crystal  system  functional  remark  defect formation energy at the valence band maximum (q = -3) [eV]
zinc-blende Ge0.5Si0.5  tungsten-on-germanium substitution, in the growth that favours it most, with chemical potentials relative to the elements of -0.93 eV for W and 0 eV for Ge  r²SCAN with HSE06 band edges  the defect may not keep this charge in a larger cell; not checked against measurements  8.00